Calculated properties

Calculations on the second transition state in the aqueous cleavage of the Si-F bond of Si(OH)3-F by water (2 further explicit waters, in pure water, associative path; at this point: 2 H transfers) with B3LYP-D4/C-PCM yield an interatomic distance r(Si-F) for the bond to the departing group of 1.733 Å and a magnitude of the imaginary frequency ν‡ of 491 1/cm.
With harmonic transition-state theory on optB88-vdW//rev-vdW-DF2, we obtain for CH3N(CH3)CH2CH_ads → CH3N(CH3)CHCH_ads + H_ads on aluminum-terminated NiAl(100) (remark: the same calculation in rev-vdW-DF2 missed its lab check on barriers) a log10 of the rate constant of the forward reaction in s⁻¹ at 200 °C of 5.3, a log10 of the rate constant of the forward reaction in s⁻¹ at 300 °C of 6.8, a log10 of the rate constant of the forward reaction in s⁻¹ at 400 °C of 7.8 and a log10 of the reverse rate coefficient in s⁻¹ per surface site at 300 °C, for unit coverages of the reacting species of 1.7.
Calculations on the reaction O-H* + ZnMe2 → O-ZnMe* + CH4 (first ligand exchange) on α-cristobalite SiO2(101) with a single-silanol surface concentration of 4.9 × 10¹⁴ cm⁻² (A_cell = 1.63 nm²) with HSE06-D3(BJ)//r2SCAN+rVV10 yield a calculated band gap of the thin slab before the reaction step (surface states included) of 7.75 eV, an E_HOMO − E_vac of the slab before the reaction step of -9.19 eV, a position of the initial slab's lowest empty electronic state relative to E_vac of -1.44 eV, a calculated thin-slab E_g at the TS including surface states of 5.90 eV, a calculated energy gap of the reacted thin slab including surface states once any gaseous product has left of 6.55 eV and a vacuum-referenced highest occupied level of the reacted slab once any volatile product has desorbed of -7.85 eV.
With r2SCAN molecular dynamics, we obtain for the recoil ejection of H from the surface of Si0.5Ge0.5(100)-(2×1), with one H on each dimer atom, then modified (added O: 19.6 per nm²) (kick along the outward normal to the H atom, which has 1 H-O bond to the surface and lies 0.63 Å below the highest atom, 1.22 nm² cell at 0 K, one trajectory after a recoil of 5.672 eV) a magnetisation integrated within the H's atomic spheres at t = 1.78 fs of 0.00 μ_B, a magnetisation integrated within the H's atomic spheres at t = 4.49 fs of 0.26 μ_B, a magnetisation integrated within the H's atomic spheres at t = 9.72 fs of 0.35 μ_B and a magnetisation integrated within the H's atomic spheres at t = 16.61 fs of 0.38 μ_B.
With RPBE on PBEsol geometries, we obtain for sulfur replacing tungsten at the 71-degree mixed (1/2)⟨111⟩ dislocation in W in Im-3m (b = 1/2⟨111⟩, line direction ⟨111⟩, slip plane (110), defect spacing of 8.2 Å along the line) (remark: the same calculation in r2SCAN missed its lab check) a defect–dislocation binding energy, positive for attraction of 2.07 eV.
With r2SCAN with semicore states, we obtain for an O atom (bonded to 3 In and 1 Ga at 1.83 to 2.26 Å) (the lower in coupling of 2 such) in amorphous In-Ga oxide (In:Ga = 2:1) (defect-free, quenched sample 3) (remark: such values missed their lab check; a learned potential made the glass) a C_Q(¹⁷O) of -3.37 MHz.
With HISS, we obtain for an O vacancy near the interface of amorphous La2O3 on amorphous SiO2 (2.4 Å into the amorphous La2O3 from interface 1, total charge 0, reaction: the O vacancy + H2 → 2 H on its cations) (remark: one path at one site in one model; the start was held apart, and is no minimum; a lower spin state wasn't relaxed; not checked against measurements) a reaction energy, ΔE of -1.82 eV.
With r2SCAN+rVV10, we obtain for wz-ZnO with Zr and compensating vacancies on 4.17% and 4.17% of the cation lattice sites, respectively (σ = 0, single SQS configuration, Zn44Zr2O48) a cell volume per cation of 23.46 Å3, a c/a ratio of 1.582 and a mean u parameter of 0.3877.
With ωB97X-D3(BJ) (ωB97X-V for some structures), we obtain for the gas-phase protolysis WH2(O)Cl2 + H2 → WH3(O)Cl + HCl an activation entropy at 298 K and 1 bar relative to the separated reactants on the singlet surface of -116.3 J/(mol K) and a change in zero-point energy on going from the free reactants to the singlet transition state of 8.8 kJ mol⁻¹.
Calculations on C diffusion along the coincidence interface of Ru(0001) with Ta-terminated WC-type TaN(0001) (matched at 16:13 surface cells, rotated by 13.9°, TaN strained by 2.2% and 2.2%) with PBEsol (remark: the same calculation in r2SCAN missed its lab check; an idealized interface; metastable, as the host can rebuild around the defect) yield an energy of the segregated solute minus that at its most stable site in bulk Ru of -2.26 eV.
Calculations on the etch step *Zn + *SH + HCl(g) → *Zn-Cl + H2S(g) (HCl turning SH into H2S) on zinc-blende ZnS(110), with one H2S for each top Zn, a third of them split into SH and H (1.22 nm² cell) with ωB97M-V//r2SCAN+rVV10 (remark: not checked against measurements; the reference surface relaxed to a lower form) yield an E_ads before reaction (negative = bound) of -0.34 eV, an energy of the separated products relative to the separated reactants of -0.43 eV and an energy of reaction at the most favorable site found, from isolated reactants to desorbed products of -0.45 eV.
Calculations on W on In's site in InGaZnO4 in P2/m (Ga and Zn ordered in rows, charge +1, spin 1, on the In site with 6 O at a mean 2.19 Å, about C2h symmetry, nucleus: O with 1 Ga at 1.99 Å, 1 W at 2.12 Å and 2 In at 2.24 Å, 2.12 Å from the atom with the most spin, mean of 2 alike) with PBEsol on HSE06 geometries (remark: sensitive to the k-mesh) yield a ¹⁷O isotropic hyperfine coupling constant of -4.83 MHz, an electron–nuclear dipolar coupling constant T for ¹⁷O (A∥ = A_iso + 2T) of 1.37 MHz, a quadrupolar coupling constant χ of oxygen-17 of 1.59 MHz and a Voronoi spin population of the atom of 0.059 electrons.
With dielectric-dependent r2SCAN hybrid on r2SCAN geometries, we obtain for gallium interstitial at the 90° Shockley partial in Si in Fd-3m (Burgers vector 1/6⟨112⟩, line along ⟨110⟩, glide plane (111), core structure: glide set, with the single-period reconstruction, one defect per 15.4 Å of line) (remark: the same calculation in r2SCAN missed its lab check; the clean core has a lower form, which was corrected for) a segregation energy from the bulk (charge state +1) to the dislocation core (charge state 0), Fermi level at mid-gap, sign chosen so that positive means attraction of 1.04 eV.
Calculations on a Zn atom (bonded to 4 O; to 3 O without the defect; 2.51 Å from the defect) at an O vacancy holding one H (charge -1; as H on metal; the missing O was bonded to 3 Ga; nearest metals Ga at 1.5 Å, Ga at 1.9 Å, Ga at 2.0 Å, Zn at 2.5 Å and Zn at 3.4 Å) in amorphous Ga-Zn-O with Ga:Zn = 1:2 with r2SCAN (remark: such values missed their lab check; a learned potential made the glass; it may ionize in a larger cell; metals trap two of the electrons, and in HSE06 such forms are almost never as stable as charge +1) yield a zinc-67 quadrupolar coupling C_Q of 35.9 MHz and an asymmetry parameter of the nuclear quadrupole interaction of 0.11.
With PW6B95-D3(BJ) on a saddle from the learned potential OrbMol-v2, we obtain for the gas-phase reaction of NiCl2 with HBr giving the oxidative-addition product NiHBrCl2 (remark: not checked against measurements; DFT didn't confirm this saddle) a transition-state electronic energy relative to the separated reactants, triplet path of 219.0 kJ mol⁻¹.
With binary-encounter-Bethe (BEB) theory on G0W0 levels//ωB97X-D3(BJ), we obtain for gaseous Al(iBu)Cl2 (name: dichloro(isobutyl)aluminium) (remark: this method missed its lab check) a maximum of the total ionization cross section σ_ion(E) for electron collisions of 21.0 Å².
Calculations on the reaction GaCl3(g) + H* → GaCl2* + HCl(g) (exchange with a surface group; the two bonds swap partners) at a surface Ge atom on H-covered Ge(110) (in-plane supercell area 1.36 nm²) with r2SCAN+rVV10 yield a bond distance of the new Ga-Ge bond in the product state of 2.41 Å.
With LAK on r2SCAN geometries, we obtain for a Zn atom (bonded to 4 O at 1.97 to 2.15 Å) in amorphous Ga-Zn-O with Ga:Zn = 1:5 (defect-free, melt-quenched sample 5) (remark: such values missed their lab check; a learned potential made the glass) a zinc-67 quadrupolar coupling C_Q of 29.2 MHz.
Calculations on Fe on La's site in hexagonal La2O3 in P-3m1 (charge +3, spin 2, about C1 symmetry, nucleus: O with 1 Fe at 1.70 Å and 3 La at 2.65 to 2.94 Å, 1.7 Å from the atom with the most spin) with PBEsol on HSE06 geometries (remark: this charge is never the stable one; a lower, rearranged state exists; not a gapped ground state in this method) yield a ¹⁷O isotropic hyperfine coupling constant of -5.81 MHz, an electron–nuclear dipolar coupling constant T for ¹⁷O (A∥ = A_iso + 2T) of 6.99 MHz, a quadrupolar coupling constant χ of oxygen-17 of -5.01 MHz and a Voronoi spin population of the atom of 0.254 electrons.
Calculations on cyclo[CH(SiH)CHCHCHCH]* splitting into cyclo[CH(Si)CHCHCHCH]* and H* on Si-terminated HfSi(210) (lattice axes b < c < a) with RPBE//rev-vdW-DF2 yield an activation energy (E_a) relative to the adsorbed reactant state of 0.65 eV.
With r2SCAN, we obtain for Ba substituting for Hf paired with Zr substituting for Hf in m-HfO2 (net charge -2 e) (remark: such values missed their lab check) a defect-induced change in the 1s binding energy of one oxygen atom 4.3 Å from the center of the defect (initial-state model, relative to the perfect crystal) of -0.88 eV and a defect-induced change in the 1s binding energy of one oxygen atom 4.4 Å from the center of the defect (initial-state model, relative to the perfect crystal) of -0.68 eV.
Calculations on Mg substituting for Al in rhombohedral LaAlO3 with r2SCAN with HSE06 band edges (remark: a further charge may be stable; this method missed its lab check) yield a most positive stable charge state of 0.00 e and a lowest stable net charge of -1 e.
With r2SCAN ΔSCF, we obtain for a Zn atom (with a share of the trapped electrons; neighbours O at 1.98, 2.06 and 2.07 Å; nearest metal Zn at 2.45 Å; 1.9 Å from the defect) at an O vacancy (charge 0; the missing O was bonded to 1 In and 3 Zn; nearest metals Zn at 1.8 Å, Zn at 1.9 Å, In at 2.2 Å, Zn at 2.8 Å and Zn at 3.4 Å) in amorphous In-Zn oxide (In:Zn = 1:3) (remark: not checked against measurements; a learned potential made the glass) a ΔBE(Zn 2p) relative to the Zn mean in the defect-free film of 0.24 eV.
With r2SCAN, we obtain for Au_W in a-W39Si23N38 (mean value over the sites sampled) (remark: not checked against measurements; a learned potential made the glass) an energy of substitution with Au and W chemical potentials taken from the bulk elements of 1.03 eV.